Computed values

Formula; System; Theory; Remark; Forward barrier E_a,fwd, referenced to the adsorbed reactant [eV]
surface reaction SiF₃CH₃(a) → SiF₂CH₃(a) + F(a) on the Si termination of tetragonal MoSi₂(112) in the presence of 14.5 preadsorbed F atoms per nm²; 1.24 nm² cell; rev-vdW-DF2; "this method missed its lab check on clean surfaces' barriers; the surface itself rearranges; the layer rearranges into a lower form than its reference; an adsorbed state may be short-lived; the layer has a lower arrangement that the search missed; counts from the reactant's rearranged layer; the top may be too high, as its layer is in a higher form than the reactant's; may include a further rebuilding of the surface"; 2.51
dissociation of adsorbed CH₃O into HCHO* and H* on Si-terminated CoSi₂(111); -; optB88-vdW//rev-vdW-DF2; the same calculation in rev-vdW-DF2 missed its lab check; 1.27